Within r2SCAN, Ga2FeTa6 (P-62m) is found to have a real part of the relative permittivity at 633 nm of 1.6 and an imaginary permittivity ε″ at 633 nm of 25.
Ta4SiC2 (Cmcm) was studied in r2SCAN, where its elastic tensor component C44 equals 100 GPa, its elastic tensor component C55 equals 174 GPa and its elastic tensor component C66 equals 195 GPa.
Within r2SCAN, ZrCu2TeSe2 (C2/m) is found to have a density of states effective mass for electrons of 1.4 m₀, an effective density of states in the conduction band at 300 K of 4.1e+19 cm⁻³, a gap to the next-higher conduction band of 0.47 eV, a m_h of 0.68 m₀, a density-of-states mass m_d* for holes of 1.1 m₀ and a VB effective density of states at 300 K of 3e+19 cm⁻³.
Ba5Sb5As2 (C2/m) was studied in r2SCAN+rVV10, where its density of states at the Fermi energy equals 0.39 per eV per atom.
SnSbTe4 (C2/m) was studied in r2SCAN+rVV10, where its imaginary part of the interband dielectric function at 3 eV equals 15 and its imaginary part of the interband dielectric function at 5 eV equals 4.0.
Cr4InAgSe8 (F-43m) was studied in r2SCAN, where its density of states effective mass for electrons equals 0.082 m₀, its effective density of states in the conduction band at 300 K equals 5.9e+17 cm⁻³, its ΔE to next CB (same spin) equals 1.29 eV, its absolute energy difference between the majority- and minority-spin conduction band edges equals 0.43 eV, its m_h equals 2.5 m₀ and its density-of-states mass m_d* for holes equals 4.5 m₀.
MgSr2As2 (Cmc21) was studied in r2SCAN+rVV10, where its average Bader charge of Sr equals 1.41 e, its average Bader charge of Mg equals 1.55 e and its average Bader charge of As equals -2.18 e.
Within r2SCAN, Ga2RuLa (P21/m) is found to have a smallest gallium–gallium separation d_min of 2.63 Å, a shortest Ru–Ga bond length of 2.63 Å and a shortest La–Ru bond length of 2.76 Å.